Simulation summary

ordered Hf0.5Zr0.5O2 in Pc, complex of a tungsten-on-hafnium substitution and an yttrium-on-hafnium substitution, polar orthorhombic phase, Hf and Zr in alternate (001) planes, charge +1, atom: W with 7 O at 1.82 to 2.20 Å, part of the defect
functional: r2SCAN ΔSCF
remark: such values missed their lab check, which had only other elements
core-level W 4f binding-energy shift (relative to W on Hf's site at charge +2): -0.15 eV
initial-state part of the W 4f shift (relative to W on Hf's site at charge +2): -0.18 eV
final-state (screening) part of the W 4f shift (relative to W on Hf's site at charge +2): 0.03 eV

amorphous Al2O3 between W(110) electrodes with 6.2 more O per nm², W atom (bonded to 1 O at 2.24 Å and 10 W at 2.65 to 3.28 Å; bonded to the added W; in the electrode's outer plane) at W on Al's site (2.4 Å into the amorphous Al2O3 from the electrode's outer plane) in a stack
functional: LAK ΔSCF on r2SCAN geometries
remark: atoms' shifts narrowly missed their lab check; one small model of the interface; the stack has a lower, rebuilt form; includes a wider rearrangement of the stack
core-level W 4f binding-energy shift (relative to the same atom without the defect): -0.15 eV

amorphous HfO2 on monolayer WSe2, W atom (bonded to 5 Se at 2.47 to 2.54 Å; 3.0 Å from the defect's centre; 2.9 Å into the monolayer WSe2 from the other interface) at a Se vacancy with added 2 F (charge -2; 1.2 Å into the monolayer WSe2 from the interface) in a stack
functional: PBEsol ΔSCF on HSE06+D3(BJ) geometries
remark: atoms' shifts narrowly missed their lab check; one small model of the interface
core-level W 4f binding-energy shift (relative to the mean line inside the monolayer WSe2 without the defect): -1.08 eV
initial-state part of the W 4f shift (relative to the mean line inside the monolayer WSe2 without the defect): -1.02 eV
final-state (screening) part of the W 4f shift (relative to the mean line inside the monolayer WSe2 without the defect): -0.06 eV